compound  case  functional  remark  result
coherently strained In0.5Ga0.5As on InP(001)  mean line of the regular As atoms inside the In0.5Ga0.5As in a stack  HSE06 ΔSCF  one small model of the interface; the alloy is an ordered stand-in  As 3d ΔBE, solid (vs. In0.5Ga0.5As VBM) minus AsH3 gas (vs. vacuum level) -8.50 eV
Al2O3/As-terminated GaAs(001)  mean line of the regular As atoms inside the GaAs in a stack  PBEsol ΔSCF on HSE06 geometries  one small model of the interface  As 3d ΔBE, solid (vs. GaAs VBM) minus AsH3 gas (vs. vacuum level) -7.96 eV
coherently strained Al0.25Ga0.75As on GaAs(001)  mean line of the regular As atoms inside the GaAs in a stack  r²SCAN ΔSCF on HSE06 geometries  one small model of the interface; the alloy is an ordered stand-in  As 3d ΔBE, solid (vs. GaAs VBM) minus AsH3 gas (vs. vacuum level) -8.27 eV
Al2O3/In-terminated InAs(001)  mean line of the regular As atoms inside the InAs in a stack  HSE06 ΔSCF  one small model of the interface  As 3d ΔBE, solid (vs. InAs VBM) minus AsH3 gas (vs. vacuum level) -8.62 eV
pseudomorphic In0.5Al0.5As on In0.5Ga0.5As(001)  mean line of the regular As atoms inside the In0.5Ga0.5As in a stack  PBEsol ΔSCF on HSE06 geometries  one small model of the interface; the alloy is an ordered stand-in  As 3d ΔBE, solid (vs. In0.5Ga0.5As VBM) minus AsH3 gas (vs. vacuum level) -8.05 eV
Al2O3/As-terminated In0.5Ga0.5As(001)  mean line of the regular As atoms inside the In0.5Ga0.5As in a stack  PBEsol ΔSCF on HSE06 geometries  one small model of the interface; the alloy is an ordered stand-in  As 3d ΔBE, solid (vs. In0.5Ga0.5As VBM) minus AsH3 gas (vs. vacuum level) -8.05 eV